First-principles data

## gas-phase dissociation 4-CF3C6H4NH2 → C6H6N (SMILES Nc1cc[c]cc1) + CF3, parent molecule: 4-(trifluoromethyl)aniline
B2GP-PLYP-D3(BJ)//ωB97X-D3(BJ) results
remark: not checked against measurements
BDE at 0 K: 4.82 eV

## the gas-phase dissociation VO(NH2)2 → VO(NH2) + NH2
B2GP-PLYP-D3(BJ)//ωB97X-D3(BJ) results
remark: not checked against measurements
BDE at 0 K: 4.27 eV

## the gas-phase dissociation SnF2Br2 → SnFBr2 + F
ωB97M-V//ωB97X-D3(BJ) results
remark: not checked against measurements
BDE at 0 K: 4.55 eV

## gas-phase dissociation SrMe2 → SrMe + CH3
PBE0-D3(BJ)//ωB97X-D3(BJ) results
remark: not checked against measurements
BDE at 0 K: 1.88 eV

## gas-phase dissociation Mn(EtCp) → Mn + EtCp
CCSD(T)//ωB97X-D3(BJ) results
remark: not checked against measurements
BDE at 0 K: 2.50 eV

## gas-phase Mo(CO)2 fragmentation yielding Mo(CO) and CO
B2GP-PLYP-D3(BJ)//ωB97X-D3(BJ) results
remark: not checked against measurements; a ground state's spin is unsure
BDE at 0 K: 2.16 eV

## gas-phase dissociation BCl2(OtBu) → BCl(OtBu) + Cl
B2GP-PLYP-D3(BJ)//ωB97X-D3(BJ) results
remark: not checked against measurements
BDE at 0 K: 4.99 eV

## gas-phase bond fission of IrF2Cl2 yielding IrFCl2 + F
PBE0-D3(BJ)//ωB97X-D3(BJ) results
remark: not checked against measurements
BDE at 0 K: 3.37 eV

## gas-phase bond fission of GeH3(CF3) yielding GeH2(CF3) + H
ωB97M-V//ωB97X-D3(BJ) results
remark: not checked against measurements
BDE at 0 K: 3.59 eV

## the gas-phase dissociation ZnEt(NEtMe) → Zn(NEtMe) + C2H5
PBE0-D3(BJ)//ωB97X-D3(BJ) results
remark: not checked against measurements
BDE at 0 K: 2.88 eV

## the gas-phase dissociation BF3(py) → BF3 + pyridine, py: pyridine
ωB97M-V//ωB97X-D3(BJ) results
remark: not checked against measurements
BDE at 0 K: 1.00 eV

## gas-phase bond fission of CBr2I2 yielding CBrI2 + Br
ωB97M-V//ωB97X-D3(BJ) results
remark: not checked against measurements
BDE at 0 K: 2.17 eV

## gas-phase dissociation tBuNHNH2 → (CH3)2CNHNH2 + CH3, parent molecule: tert-butylhydrazine
B2GP-PLYP-D3(BJ)//ωB97X-D3(BJ) results
remark: not checked against measurements
BDE at 0 K: 3.33 eV

## dissociation of gaseous BaF into Ba and F atoms
B2GP-PLYP-D3(BJ)//ωB97X-D3(BJ) results
remark: not checked against measurements
BDE at 0 K: 5.89 eV

## the gas-phase dissociation BMe(PH3) → B(PH3) + CH3
CCSD(T)//ωB97X-D3(BJ) results
remark: not checked against measurements; a ground state's spin is unsure
BDE at 0 K: 3.52 eV

## dissociation of gaseous AgI into Ag and I atoms
PBE0-D3(BJ)//ωB97X-D3(BJ) results
remark: not checked against measurements; includes a large, rough spin-orbit shift
BDE at 0 K: 2.39 eV

## the gas-phase dissociation Si(NMe2)(OMe) → Si(OMe) + NMe2
PBE0-D3(BJ)//ωB97X-D3(BJ) results
remark: not checked against measurements
BDE at 0 K: 3.81 eV

## gas-phase CF3CH2CHF2 fragmentation yielding CHF2CH2 and CF3, parent molecule: 1,1,1,3,3-pentafluoropropane
ωB97M-V//ωB97X-D3(BJ) results
remark: not checked against measurements
BDE at 0 K: 4.31 eV

## the gas-phase dissociation SiH2(OMe)2 → SiH(OMe)2 + H
r²SCAN-D4//ωB97X-D3(BJ) results
remark: not checked against measurements
BDE at 0 K: 3.81 eV

## the gas-phase dissociation SiHCl → SiCl + H
B2GP-PLYP-D3(BJ)//ωB97X-D3(BJ) results
remark: not checked against measurements
BDE at 0 K: 3.00 eV

## the gas-phase dissociation BHBr → BH + Br
PBE0-D3(BJ)//ωB97X-D3(BJ) results
remark: not checked against measurements
BDE at 0 K: 4.00 eV

## gas-phase dissociation Mg(NEtMe)(OH) → Mg(NEtMe) + OH
CCSD(T)//ωB97X-D3(BJ) results
remark: not checked against measurements
BDE at 0 K: 4.78 eV

## the gas-phase dissociation BeH2 → BeH + H
ωB97M-V//ωB97X-D3(BJ) results
remark: not checked against measurements
BDE at 0 K: 4.11 eV

## gas-phase La(NH2)3 fragmentation yielding La(NH2)2 and NH2
ωB97M-V//ωB97X-D3(BJ) results
remark: not checked against measurements
BDE at 0 K: 4.11 eV

## gas-phase dissociation SnH2(iPr) → SnH2 + iPr
PBE0-D3(BJ)//ωB97X-D3(BJ) results
remark: not checked against measurements
BDE at 0 K: 1.39 eV

## gas-phase bond fission of H3PO4 yielding HOPO2OH + H, parent molecule: phosphoric acid
B2GP-PLYP-D3(BJ)//ωB97X-D3(BJ) results
remark: not checked against measurements
BDE at 0 K: 4.77 eV

## gas-phase dissociation GeH(vinyl) → GeH + C2H3
CCSD(T)//ωB97X-D3(BJ) results
remark: not checked against measurements
BDE at 0 K: 3.16 eV

## the gas-phase dissociation Si2H5(NiPr2) → SiH3SiH2N(CH(CH3)2)CHCH3 + CH3, parent molecule: (diisopropylamino)disilane
B2GP-PLYP-D3(BJ)//ωB97X-D3(BJ) results
remark: not checked against measurements
BDE at 0 K: 3.29 eV

## gas-phase dissociation AsCl2(SMe) → AsCl2 + SMe
r²SCAN-D4//ωB97X-D3(BJ) results
remark: not checked against measurements
BDE at 0 K: 2.42 eV

## the gas-phase dissociation InEt2(hmds) → InEt(hmds) + C2H5, hmds: bis(trimethylsilyl)amido
PBE0-D3(BJ)//ωB97X-D3(BJ) results
remark: not checked against measurements
BDE at 0 K: 2.35 eV

## gas-phase RuBr2(CO)2 fragmentation yielding RuBr2(CO) and CO
r²SCAN-D4//ωB97X-D3(BJ) results
remark: not checked against measurements
BDE at 0 K: 1.97 eV

## gas-phase bond fission of CdBr2 yielding CdBr + Br
CCSD(T)//ωB97X-D3(BJ) results
remark: not checked against measurements
BDE at 0 K: 3.39 eV